Calculated properties

When AgZn5 (P-62m, #189) is calculated with HSE06 hybrid DFT (remark: without LO-TO splitting), the highest phonon wavenumber at q = 0 (without LO–TO splitting) is 209 cm⁻¹.